Computed values

B₂AsP [P4̄m2, No. 115], 4 + 4 superlattice; DD-PBE0; lowest photon energy hν with α ≥ 10 μm⁻¹ 3.986 eV; optical reflectance for 589 nm light 25.95 %; refractive index n (λ = 589 nm) 3.076; Im(ñ) at 589 nm 0.002; refractive index n (λ = 193 nm) 5.196; Im(ñ) at 193 nm 3.303
GaVO₄ [I4̄, No. 82]; DSH; lowest photon energy hν with α ≥ 10 μm⁻¹ 8.123 eV; optical reflectance for 589 nm light 4.862 %; refractive index n (λ = 589 nm) 1.566; Im(ñ) at 589 nm 0.000; refractive index n (λ = 193 nm) 1.771; Im(ñ) at 193 nm 0.000
Sc₂AlGaN₄ [Pm, No. 6], 2 + 2 superlattice; DFT-PBEsol; lowest photon energy hν with α ≥ 10 μm⁻¹ 3.679 eV; optical reflectance for 589 nm light 21.34 %; refractive index n (λ = 589 nm) 2.717; Im(ñ) at 589 nm 0.000; refractive index n (λ = 193 nm) 2.213; Im(ñ) at 193 nm 1.894
ordered Sn₀.₅Ge₀.₅Se₂ [P222₁, No. 17], 4 + 4 superlattice; DFT-r2SCAN; lowest photon energy hν with α ≥ 10 μm⁻¹ 2.316 eV; optical reflectance for 589 nm light 29.10 %; refractive index n (λ = 589 nm) 3.341; Im(ñ) at 589 nm 0.059; refractive index n (λ = 193 nm) 1.905; Im(ñ) at 193 nm 1.800